Computed values

We ran transition-state theory on optB88-vdW//r2SCAN+rVV10 on the reaction O-H* + CCTBA → O-Co2(CO)6(C6H10·H)* (CCTBA = dicobalt hexacarbonyl tert-butylacetylene) on methyl-terminated amorphous SiO₂ with residual OH (2.8 Si-CH₃ and 1.4 OH per nm²), a model of SiOCH (at a gas pressure of 10 Pa, in a 1.45 nm² simulation cell) (remark: r2SCAN+rVV10 missed its lab check on sticking probabilities; a lower path may exist; one patch of a glass that a learned potential made; the slab may have a lower form; with estimated vibrations) and found that its log10(k/s⁻¹) from the adsorbed state at 250 °C is -7.1. When the reaction HfCl4 → HfCl3* + Cl* at a full inhibitor layer of aniline (bound by aniline → aniline*; 3.3 per nm²), less one molecule per cell, on amorphous HfO2 with 6.7 F per nm² (1.19 nm² cell, gas at 10 Pa) is calculated with transition-state theory on HSE06-D3(BJ)//r2SCAN+rVV10 (remark: not checked against measurements; a lower path may exist; from a constrained structure, not a true saddle; one patch of a glass that a learned potential made; the rate leaves out the wait in a deeper state, so may be far too fast; the slab has a lower form; the top may be a constrained point on the way into the layer; the top of the way in, as none of the reaction's own was located; with estimated vibrations), the log10(k/s⁻¹) from the adsorbed state at 250 °C is 7.0.